With r2SCAN, we obtain for orthorhombic KLaSiO4 in No. 62 a net magnetic moment μ of 0.00 μ_B/atom.

With r2SCAN, we obtain for orthorhombic ScZr2Co4Ge2Si2 in No. 71 a net magnetic moment μ of 0.00 μ_B/atom.

With r2SCAN, we obtain for NiZr7Te14 in P-3 (remark: the magnetic order is undecided) a net magnetic moment μ of 0.03 μ_B/atom.

With r2SCAN, we obtain for tetragonal Zr2Zn3 in No. 139 a net magnetic moment μ of 0.00 μ_B/atom.

With r2SCANh, we obtain for triclinic Sr16Ca7HfGeW7O48 in No. 1 a net magnetic moment μ of 0.00 μ_B/atom.

With r2SCAN+rVV10, we obtain for rhombohedral TlRhS2 in No. 166 a net magnetic moment μ of 0.00 μ_B/atom.

With r2SCAN, we obtain for CaHf4O9 in I-4 a net magnetic moment μ of 0.00 μ_B/atom.

Calculations on orthorhombic Rh2SnAs in No. 31 with r2SCAN+rVV10 yield a net magnetic moment μ of 0.00 μ_B/atom.